Calculated properties

Within DFT (PBEsol), BeZn2CdTe4 in Pm is found to have a lowest optical phonon at the zone centre (negative if imaginary) of 40.65 cm⁻¹. Within DFT-LDA, Ag4Au2TaNbS8 in P-4m2 (-1% biaxial strain in the (001) plane) is found to have a calculated smallest direct gap of 1.306 eV. Within DFT-LDA, NbZrTa2Si2 in Fmm2 is found to have a density of states within about 0.2 eV of the Fermi level of 0.611 states/eV per atom. CaZn4Se4Te in Imm2 was studied in hybrid DFT (HSE06), where its calculated band gap equals 2.02 eV.